DFT results

B1 SrSe by LDA (remark: of the electrons alone, at long wavelengths) -> refractive index (RI) 2.35, Δn 0.000; vs lab value: refractive index = 2.22 (at 589 nm)